Simulation summary

We ran PBEsol on tetragonal Sr3In2Cu2O5Se2 [I4/mmm, no. 139] (remark: doubtful: the gap is so narrow that the bands may be inverted) and found that its harmonic mean of the directional hole effective masses is 0.304 m_e.
When tetragonal YGe2TaO8 [I-4m2, no. 119] ([001] axis strained uniaxially by +1.5%) is calculated with LAK, the harmonic mean of the directional hole effective masses is 3.206 m_e, the E_strained − E_unstrained is 2.721 meV atom⁻¹ and the axial stress under uniaxial loading (tensile positive) is 5.465 GPa.
When CS2 [P42/mnm] is calculated with HISS (remark: doubtful), the harmonic mean of the directional hole effective masses is 1.101 m_e.
We ran PBEsol on Li2BeSnSe4 [I-4] (at 1 GPa) and found that its harmonic mean of the directional hole effective masses is 0.503 m_e.